amorphous Al$_2$O$_3$ with 7.2 OH/nm², reaction C4H11O3Si* + H* → C4H10 + H2O3Si* at a full inhibitor layer of butyltrihydroxysilane (bound by Si(nBu)(OH)3 + OH* → SiC4H11O3* + H2O; 3.6 per nm²), 1.11 nm² cell / transition-state theory on ωB97M-V//r2SCAN+rVV10 (remark: r2SCAN+rVV10 missed its lab check on layers' densities and losses; a higher saddle may lie on the way; one patch of a glass that a learned potential made; the slab has a lower form) / log10 of the net rate per site in s⁻¹, ignoring competing reactions (150 °C) -11.1 / log10 of the net rate per site in s⁻¹, ignoring competing reactions (250 °C) -6.5 / log10 of the net rate per site in s⁻¹, ignoring competing reactions (350 °C) -3.4 / log10 of the net rate per site in s⁻¹, ignoring competing reactions (450 °C) -1.2
amorphous TiO$_2$ with 4.1 OH/nm², reaction MoCl5 → MoCl4* + Cl* at a full inhibitor layer of (dimethylamino)trimethylsilane (bound by SiMe3(NMe2) + H* → SiC3H9* + C2H7N; 3.4 per nm²), less one molecule per cell,, 1.46 nm² cell, gas at 10 Pa / transition-state theory on HSE06-D3(BJ)//r2SCAN+rVV10 (remark: not checked against measurements; a product has no bond to the surface, and might desorb; from a constrained structure, not a true saddle; one patch of a glass that a learned potential made; the product can fall back, so it assumes a further step that takes 1 s; with estimated vibrations) / log10 of the net rate per site in s⁻¹, ignoring competing reactions (250 °C) -0.2 / log10 of the net rate per site in s⁻¹, ignoring competing reactions (400 °C) -3.3 / log10 of the net rate per site in s⁻¹, ignoring competing reactions (550 °C) -5.3
clean tungsten (110) surface, reaction PhSH → S* + C6H5* + H* (in which further bonds part too; PhSH = benzenethiol), 1.13 nm² cell, gas at 10 Pa / transition-state theory on rev-vdW-DF2//r2SCAN+rVV10 (remark: this method missed its lab check on sticking probabilities; a lower path may exist; other bonds change too; with estimated vibrations) / log10 of the net rate per site in s⁻¹, ignoring competing reactions (150 °C) 4.4 / log10 of the net rate per site in s⁻¹, ignoring competing reactions (250 °C) 4.3 / log10 of the net rate per site in s⁻¹, ignoring competing reactions (350 °C) 4.3 / log10 of the net rate per site in s⁻¹, ignoring competing reactions (450 °C) 4.3
monoclinic ZrO$_2$($\bar{1}$11), hydroxylated (4.5 bridging OH per nm²), reaction [C6H6N]* + Ru(tmm)(CO)3 → [C6H6N]Ru(tmm)(CO)2* + CO (Ru(tmm)(CO)3 = tricarbonyl(trimethylenemethane)ruthenium) at a full inhibitor layer of aniline (bound by aniline + OH* → C6H6N* + H2O; 2.3 per nm²), less one molecule per cell,, 1.33 nm² cell, gas at 10 Pa / transition-state theory on optB88-vdW//r2SCAN+rVV10 (remark: not checked against measurements; an unconfirmed saddle; the separated products may be too high; with estimated vibrations) / log10 of the net rate per site in s⁻¹, ignoring competing reactions (150 °C) -11.0 / log10 of the net rate per site in s⁻¹, ignoring competing reactions (250 °C) -8.6 / log10 of the net rate per site in s⁻¹, ignoring competing reactions (350 °C) -7.2
clean molybdenum (110) surface, reaction EtOH → C2H5O* + H* (by C-H scission; EtOH = ethanol), 1.12 nm² cell, gas at 10 Pa / transition-state theory on rev-vdW-DF2//r2SCAN+rVV10 (remark: this method missed its lab check on sticking probabilities; assumes that the H is carried off; with estimated vibrations) / log10 of the net rate per site in s⁻¹, ignoring competing reactions (150 °C) 4.4 / log10 of the net rate per site in s⁻¹, ignoring competing reactions (250 °C) 3.9 / log10 of the net rate per site in s⁻¹, ignoring competing reactions (350 °C) 3.4 / log10 of the net rate per site in s⁻¹, ignoring competing reactions (450 °C) 3.1
clean copper (111) surface, reaction [C4H9S]* + AlMe2(OiPr) → Me* + [C4H9S]AlMe(OiPr) (AlMe2(OiPr) = isopropoxodimethylaluminium) at a full inhibitor layer of butanethiol (bound by BuSH → C4H9S* + ½ H2; 6.1 per nm²), 1.48 nm² cell, gas at 10 Pa / transition-state theory on r2SCAN+rVV10 (remark: not checked against measurements; from a constrained structure, not a true saddle; the final products' energy is unknown; with estimated vibrations) / log10 of the net rate per site in s⁻¹, ignoring competing reactions (150 °C) -40.2 / log10 of the net rate per site in s⁻¹, ignoring competing reactions (250 °C) -32.9 / log10 of the net rate per site in s⁻¹, ignoring competing reactions (350 °C) -27.8
bare Ru(0001), reaction RuO4 → RuO3* + O* at a full inhibitor layer of trimethylamine (bound by NMe3 → C3H8N* + ½ H2; 3.2 per nm²), 1.57 nm² cell, gas at 10 Pa / transition-state theory on rev-vdW-DF2//r2SCAN+rVV10 (remark: not checked against measurements; from a constrained structure, not a true saddle; with estimated vibrations) / log10 of the net rate per site in s⁻¹, ignoring competing reactions (150 °C) 4.3 / log10 of the net rate per site in s⁻¹, ignoring competing reactions (250 °C) 4.1 / log10 of the net rate per site in s⁻¹, ignoring competing reactions (350 °C) 3.7
amorphous SiO2 with 4.1 OH per nm², reaction O-H* + Si(nBu)(OH)3 → O-Si(nBu)(OH)2* + H2O (Si(nBu)(OH)3 = butyltrihydroxysilane), 1.45 nm² cell, gas at 10 Pa / transition-state theory on r2SCAN+rVV10 (remark: this method missed its lab check on sticking probabilities; one patch of a glass that a learned potential made; the slab has a lower form; with estimated vibrations) / log10 of the net rate per site in s⁻¹, ignoring competing reactions (150 °C) -2.1 / log10 of the net rate per site in s⁻¹, ignoring competing reactions (250 °C) -2.4 / log10 of the net rate per site in s⁻¹, ignoring competing reactions (350 °C) -2.6 / log10 of the net rate per site in s⁻¹, ignoring competing reactions (450 °C) -2.8
amorphous Si3N4 with 4.3 NH2 and 4.3 NH per nm², reaction N-H* + Hf(NMe2)4 → N-Hf(NMe2)3* + HNMe2 (Hf(NMe2)4 = tetrakis(dimethylamido)hafnium) at a full inhibitor layer of methanesulfonic acid (bound by MeSO3H + NH2* → CH3SO3* + NH3; 3.4 per nm²), 1.16 nm² cell, gas at 10 Pa / transition-state theory on optB88-vdW//r2SCAN+rVV10 (remark: not checked against measurements; its edge-sharing tetrahedra may be unusually reactive; one patch of a glass that a learned potential made; the slab has a lower form; with estimated vibrations) / log10 of the net rate per site in s⁻¹, ignoring competing reactions (150 °C) -22.9 / log10 of the net rate per site in s⁻¹, ignoring competing reactions (250 °C) -19.7 / log10 of the net rate per site in s⁻¹, ignoring competing reactions (350 °C) -17.6
amorphous WO3 with 4.1 OH per nm² (a model of tungsten's native oxide), reaction MoCl5 → MoCl4* + Cl* at a full inhibitor layer of bis(dimethylamino)dimethylsilane (bound by SiMe2(NMe2)2 + 2 H* → SiC4H13N* + C2H7N; 2.0 per nm²), 1.46 nm² cell, gas at 10 Pa / transition-state theory on HSE06-D3(BJ)//r2SCAN+rVV10 (remark: not checked against measurements; a product has no bond to the surface, and might desorb; from a constrained structure, not a true saddle; one patch of a glass that a learned potential made; other bonds change too; the product can fall back, so it assumes a further step that takes 1 s; the reference layer relaxed to a lower form; with estimated vibrations) / log10 of the net rate per site in s⁻¹, ignoring competing reactions (250 °C) 0.4 / log10 of the net rate per site in s⁻¹, ignoring competing reactions (400 °C) -2.7 / log10 of the net rate per site in s⁻¹, ignoring competing reactions (550 °C) -4.7
amorphous InGaZnO$_4$ with 6.9 OH/nm², reaction Mo(CO)6 → Mo(CO)5* + CO, 1.16 nm² cell, gas at 10 Pa / transition-state theory on r2SCAN+rVV10 (remark: this method missed its lab check on sticking probabilities; one patch of a glass that a learned potential made; the slab has a lower form) / log10 of the net rate per site in s⁻¹, ignoring competing reactions (150 °C) -4.5 / log10 of the net rate per site in s⁻¹, ignoring competing reactions (250 °C) -3.7 / log10 of the net rate per site in s⁻¹, ignoring competing reactions (350 °C) -3.1 / log10 of the net rate per site in s⁻¹, ignoring competing reactions (450 °C) -2.7
clean TiN(100) surface, reaction RuCp2 → C10H9Ru* + H* (by C-H scission, on the surface's metal atoms; RuCp2 = bis(cyclopentadienyl)ruthenium), 1.16 nm² cell, gas at 10 Pa / transition-state theory on r2SCAN+rVV10 (remark: this method missed its lab check on sticking probabilities; a structure isn't fully relaxed; assumes that the H is carried off) / log10 of the net rate per site in s⁻¹, ignoring competing reactions (150 °C) -7.5 / log10 of the net rate per site in s⁻¹, ignoring competing reactions (250 °C) -6.0 / log10 of the net rate per site in s⁻¹, ignoring competing reactions (350 °C) -4.9 / log10 of the net rate per site in s⁻¹, ignoring competing reactions (450 °C) -4.2